Simulation summary

formula & case & functional & remark & result \\
\hline
monolayer WS2 with an adsorbed Bi_6 cluster & most stable isomer lying flat on the surface & r2SCAN+rVV10 & the program warned about an electronic state & shortest Bi-Bi distance within the cluster 2.85 Å; shortest distance to a surface S atom 3.48 Å; net Bader charge on the cluster 0.36 e; net Hirshfeld spin moment on the cluster 0.1 μB; adhesion energy against the free cluster frozen in this shape (positive if bound) 1.42 eV \\
a 4-atom Bi cluster on a free monolayer of MoS2, with one top S in 16 missing & lowest heaped or upright form & r2SCAN+rVV10 & - & shortest Bi-Bi distance within the cluster 2.87 Å; shortest distance to a surface Mo atom 2.82 Å; net Bader charge on the cluster 0.72 e; net Hirshfeld spin moment on the cluster 0.0 μB; adhesion energy against the free cluster frozen in this shape (positive if bound) 3.56 eV \\
a 3-atom Bi cluster on hydroxylated α-Al2O3(0001), with 15.3 bridging OH per nm² & lowest flat-lying form & r2SCAN+rVV10 & the flat form isn't level & shortest Bi-Bi distance within the cluster 2.90 Å; shortest distance to a surface O atom 2.48 Å; net Bader charge on the cluster 0.05 e; net Hirshfeld spin moment on the cluster 0.9 μB; adhesion energy against the free cluster frozen in this shape (positive if bound) 1.00 eV \\
Bi_3 adsorbed on pristine β-Si3N4(0001) & energetically preferred 3D or upright adsorption geometry & r2SCAN+rVV10 & the surface is metastable, as it has a lower form & shortest Bi-Bi distance within the cluster 3.07 Å; shortest distance to a surface N atom 2.30 Å; net Bader charge on the cluster 1.03 e; net Hirshfeld spin moment on the cluster 0.9 μB; adhesion energy against the free cluster frozen in this shape (positive if bound) 4.80 eV \\